Simulation summary

lanthanum copper oxide LaCuO2 (No. 194) / DFT (PBEsol) (remark: doubtful: two programs disagree under PBEsol) / hole mass (harmonic mean over directions): 1.967 m_e
barium palladium bismuth oxide BaPdBiO6 (No. 149), at the lattice parameters of BaPdSbO6 / DFT (r2SCAN) / computed band gap: 0.0 eV
Mg3BN3 (No. 176), external pressure of 6 GPa / PET-OMAD-S (machine-learned potential) / mean lattice thermal conductivity at 300 K: 20.33 W/(m K) / lattice thermal conductivity across the c axis at 300 K: 18.14 W/(m K) / lattice thermal conductivity along the c axis at 300 K: 24.72 W/(m K) / mean lattice thermal conductivity at 300 K with a single isotope of each element: 21.11 W/(m K)
Na2TiTeO6 (No. 146), biaxial ε_∥ = -0.8%, (0001) plane / hybrid DFT (HSE06) / volume: 12 Å³/atom
intermetallic MgRuIrGa (No. 216) / hybrid DFT (HSE06) / computed band gap: 0.0 eV
zirconium titanium silicide ZrTi3Si4 (No. 8), uniaxial strain ε = -1% along [100] / WC / density of states within about 0.2 eV of the Fermi level: 0.389 states/eV per atom / energy relative to the unstrained cell: 0.823 meV/atom / uniaxial stress, positive in tension: -1.653 GPa
InGaSTe2 (No. 9), biaxial ε_∥ = -1.5%, (001) plane / r²SCAN+D3(BJ)-ATM / volume: 30 Å³/atom
K4ZnSb2 (R-3m) / PET-OMAD-S (machine-learned potential) / volume: 41 Å³/atom